[hybrid DFT (HSE06)] TiSn3O8 in Immm, Sn 3d5/2 core level: binding energy from the valence band top = 481.09 eV
[r2SCAN + spin-orbit coupling] monoclinic Ca2WO5 (calcium tungsten oxide) in P2_1/c, hole carriers (remark: The holes are so heavy that they may hop rather than move in bands, which the calculation assumes): Seebeck coefficient at 300 K (doping 1e+18 per cm³) = 710 μV/K, Seebeck coefficient at 300 K (doping 1e+19 per cm³) = 512 μV/K, Seebeck coefficient at 300 K (doping 1e+20 per cm³) = 319 μV/K, Seebeck coefficient at 300 K (doping 1e+21 per cm³) = 146 μV/K